Crystal; Symmetry; Theory; Energy separation ΔE to the next valence band [eV]
hexagonal Cs3Ga2F9; P6_3/mmc; r2SCAN; 0.00
tetragonal Cs2HgF4; I4/mmm; r2SCAN; 0.09